DFT results

## tetragonal Mg₅In₄ (I4/mmm)
DFT (r2SCAN) results
bulk elastic modulus: 46 GPa

## rhombohedral Li₂LaAtO₆ (R-3)
DFT (r2SCAN) results
electron effective mass m*: 1.30 m_0

## orthorhombic Sr₂Pt₂Al (Immm)
DFT (r2SCAN) results
Fermi-level density of states g(E_F) in the presence of SOC: 0.37 per eV per atom

## monoclinic Na₃La₂PuTe₆ (C2/m)
r2SCAN+rVV10 results
electron effective mass for density of states calculations: 15 m_0
electron effective density of states (Nc) at room temperature: 1.5e+21 cm^-3
energy separation to the next conduction band of the same spin: 0.00 eV
effective mass of a hole (m*_h): 49 m_0
valence-band density-of-states effective mass: 12 m_0
effective density of states for holes at room temperature: 1e+21 cm^-3

## orthorhombic Li₃Mg₁₃ (Amm2)
DFT (r2SCAN) results
reflectance at 450 nm: 89 %
reflectance at 550 nm: 88 %
reflectance at 633 nm: 87 %
reflectance at 650 nm: 87 %

## monoclinic NaAgS₅ (P2/c)
r2SCAN+rVV10 results
hole effective mass at 11 degrees from the crystallographic c direction: 0.99 m_0
hole effective mass along b: 1.8 m_0
hole effective mass at 11° from the a* axis: 6.0 m_0

## Ca15NiIr4O24 (C2)
r2SCAN+U results
formation energy from the elements: -2.57 eV atom⁻¹

## monoclinic yttrium niobate (YNbO₄) (C2/m)
DFT (r2SCAN) results
hole effective mass along b: 4.6 m_0
c-axis hole effective mass: 26 m_0

## WMoTe2Se2 (P3m1)
r2SCAN with spin–orbit coupling results
magnitude of the valence-band spin splitting: 430 meV
spin-splitting energy ΔE (CB): 18 meV

## trigonal YScCSe (P-3m1)
DFT (r2SCAN) results
Y 4d partial density of states at the Fermi level per eV per Y atom: 0.038
Sc 3d partial density of states at the Fermi level per eV per Sc atom: 0.019
C 2p partial density of states at the Fermi level per eV per C atom: 0.010
Se 4p partial density of states at the Fermi level per eV per Se atom: 0.012

## tetragonal Tl₂EuP₄O₁₂ (I-4)
DFT (r2SCAN) results
6s-projected electron count per Tl site in the occupied bands: 1.9
Tl 6s-band center vs. VBM (occupied states): -6.74 eV
6p-projected electron count per Tl site in the occupied bands: 0.5
Tl 6p-band center vs. VBM (occupied states): -7.69 eV
5d-projected electron count per Eu site in the occupied bands: 0.8
Eu 5d-band center vs. VBM (occupied states): -8.19 eV

## La2AgAuSi2 (P-6m2)
DFT (r2SCAN) results
worst-axis ρ_0λ: 179 ×10⁻¹⁶ Ω m²